* tetragonal Zr5RuFe4 (P4/mmm, tetragonal), (101) facet, 9.3-Å-thick slab: HSE06 calculated band gap 0.00 eV
* rhombohedral Sc6ReO12 (R-3, rhombohedral), neutral oxygen vacancy (VO) (3-fold site), 38-atom host supercell: HSE06 average outward displacement of the defect's nearest neighbors 0.180 Å, largest displacement of a host atom 0.674 Å
* monoclinic Ga8TeSe5S2 (Pm, monoclinic), germanium substitutional on gallium (GeGa) (site 1 of 8), 1/32 substitution: PBEsol+D3 (remark: doubtful: it includes the strain energy of another functional's geometry) substitution energy E_sub 1.56 eV
* trigonal PtBi2 (P-3m1, trigonal): LDA density of states N(E) averaged over approximately EF ± 0.4 eV 0.553 states/eV per atom
* orthorhombic Ba2PbF6 (Immm, orthorhombic), (001) facet, 6.4-Å-thick slab: PBEsol E_vac − E_CBM 0.60 eV
* monoclinic Sn3Ge4Si5 (Pm, monoclinic), neutral germanium antisite on the silicon site (GeSi) (site 3 of 5), 24-atom host supercell: revM06 calculated largest gap near EF 1.693 eV, calculated energy gap between occupied and unoccupied states 1.693 eV
* tetragonal GaAlSb2 (I-42d, tetragonal), (110) facet, 13.0-Å-thick slab: r2SCAN E_vac − E_VBM 4.89 eV
* In3Te4 (C2/m): OFR2 calculated band gap 0.00 eV
* BiSeBr (P63mc), sheet, 4 layers: HSE12 (remark: doubtful) E_vac − E_VBM 7.18 eV
* tetragonal GdCuGa3 (I4mm, tetragonal), (100) facet, 4.1-Å-thick slab: PBEsol surface formation energy 1.25 J/m^2
* CoAuIn3 (P3m1): HSE06 calculated band gap 0.00 eV
* monoclinic AgCu7 (P2/m, monoclinic): HISS density of states N(E) averaged over approximately EF ± 0.4 eV 0.202 states/eV per atom
* MgCo (Fd-3m), neutral Co-on-Mg antisite, 24-atom cell: LDA net magnetic moment of the simulation cell (spin only) 14.92 μ_B, maximum spin magnetic moment on a single atom 1.508 μ_B
* CdHg3ZnTe5 (Imm2), (100) surface, 9.1 Å film: PBEsol surface formation energy 0.21 J/m^2
* trigonal Y2H2BrI3 (P3m1, trigonal), neutral interstitial lithium atom (Li_i), 32-site supercell, all Δμ = 0 relative to the elemental phases: PET-OMat-S+D3(BJ) (machine-learned potential) formation energy -0.53 eV
* YSc2Ni3, (110)-oriented slab, approximately 9 Å thick, with Ti on the outermost Sc sites: PBEsol density of states N(E) averaged over approximately EF ± 0.2 eV 0.889 states/eV per atom
* tetragonal Sc2PtSn (P4/mmm, tetragonal): PBEsol bulk modulus K 97 GPa
* triclinic MgCdCoAs2O8 (P1, triclinic): TASK net magnetization 0.23 μB per atom
* cubic AgCu4Sn (F-43m, cubic), lead substitutional on tin (PbSn), 1/4 substitution: MS2 density of states N(E) averaged over approximately EF ± 0.4 eV 0.369 states/eV per atom
* tetragonal Cr3Rh4 (I4/mmm, tetragonal): r2SCAN mean atomic volume 12.8 Å³/atom
* tetragonal CrNi5 (P4/mmm, tetragonal), (101) facet, 9.5-Å-thick slab: LDA density of states N(E) averaged over approximately EF ± 0.2 eV 1.820 states/eV per atom, maximum spin magnetic moment on a single atom 0.645 μ_B
* RhBi4 (C2/m), neutral Bi vacancy, 30-atom cell: vdW-DF-cx density of states N(E) averaged over approximately EF ± 0.4 eV 0.550 states/eV per atom
* orthorhombic Mg5ZnGeO8 (Immm, orthorhombic): r2SCAN E_mix (ref. Mg6GeO8 and Zn6GeO8, both Fm-3m) -1.028 meV atom⁻¹
* monoclinic ScSbSe3 (P21/m, monoclinic): rVV10 mh* (harmonic average over directions) 0.542 mₑ, Hill-averaged shear modulus GH 15.57 GPa, VRH-averaged elastic modulus E 40.62 GPa, Voigt-Reuss-Hill Poisson ratio ν_VRH 0.305